Q: What does DFT-r2SCAN give for La3Ir3O11 (Pn-3)?
A: The ε′(633 nm) is 4.1 and the ε_2 at 633 nm is 0.85.